Simulation summary

According to SevenNet-0 (machine-learned potential), the (100) surface of Mg2HfO4 [C2/m] (21.1 Å film) has an E_surf of 0.65 J m⁻². At the v2-sregTM level, the (001) surface of scheelite-type BaMoO4 [I41/a] (12.6 Å film) shows an electron affinity of 2.78 eV. According to HLE17, Cu substituting for Ni (next to 3 Fe and 9 Ni) in Fe3Co3Ni4 [P3m1] (25% Cu) has a mean density of states in a window of roughly ±0.4 eV centred on EF of 0.858 states/eV per atom, a spin polarization around the Fermi energy of -73.31 %, a total spin moment ms of the cell of 14.72 μB and a highest spin moment of any atom of 2.752 μB. At the DFT (r2SCAN) level, Sb substituting for Mo in MoAl5 [P6322] (1 in 8) shows an energy of substitution of 4.57 eV. According to DFT (r2SCAN), TaMo2(110) surface [P4/mmm] (t_film = 6.7 Å) has a mean density of states in a window of roughly ±0.2 eV centred on EF of 1.099 states/eV per atom. According to r2SCAN+SOC, W4Mo5(110) surface [I4/mmm] (t_film = 20.0 Å) has a calculated band gap of 0.00 eV. At the r2SCAN+rVV10 level, Ti2CoZn(110) surface [P4/mmm] (t_film = 8.5 Å) shows a mean density of states in a window of roughly ±0.2 eV centred on EF of 0.731 states/eV per atom, a spin polarization around the Fermi energy of 26.45 % and a highest spin moment of any atom of 1.540 μB. At the DFT-PBEsol level, Ti3WIr2(110) surface [P4/mmm] (t_film = 8.8 Å) shows a calculated band gap of 0.00 eV.